Compound & System & Method & Remark & Principal value of A(⁶⁹Ga) closest to zero [MHz] & ⁶⁹Ga principal hyperfine coupling constant (second largest in magnitude) [MHz] & ⁶⁹Ga principal hyperfine coupling constant (largest in magnitude) [MHz] \\
\hline
gallium nitride & manganese at the gallium position (Mn_Ga), charge +2, spin 1, about C3v symmetry, nucleus: Ga with 4 N at 1.94 to 1.96 Å, 5.53 Å from the atom with the most spin, mean of 3 alike & HSE06 & the isotropic part lacks core polarization & 1.88 & 1.91 & 2.27 \\